DFT results

ωB97X-D3(BJ) predicts that the gas-phase reaction WH2F4 + H2 → WH3F3 + HF has a W-H distance (new bond in the first product) of 1.72 Å, a W-H Mayer bond order (new bond in the first product) of 0.82, a Hirshfeld charge on the W in the first product of 0.69 e, a H-F distance (new bond in the second product) of 0.93 Å and a H-F Mayer bond order (new bond in the second product) of 0.97.
ωB97X-D3(BJ) predicts that the gas-phase reaction WH(CH3)5 + H2 → WH2(CH3)4 + CH4 has a W-H distance (new bond in the first product) of 1.68 Å, a W-H Mayer bond order (new bond in the first product) of 0.92, a Hirshfeld charge on the W in the first product of 0.54 e, a H-C distance (new bond in the second product) of 1.10 Å and a H-C Mayer bond order (new bond in the second product) of 1.00.
ωB97X-D3(BJ) gives the gas-phase protolysis WH2Cp2 + HN(CH3)2 → WH(N(CH3)2)Cp2 + H2 a W-H distance (reacting bond in the first reactant) of 1.70 Å, a W-H Mayer bond order (reacting bond in the first reactant) of 0.90, a Hirshfeld charge on the W in the first reactant of 0.17 e, a H-N distance (reacting bond in the second reactant) of 1.01 Å and a H-N Mayer bond order (reacting bond in the second reactant) of 0.98.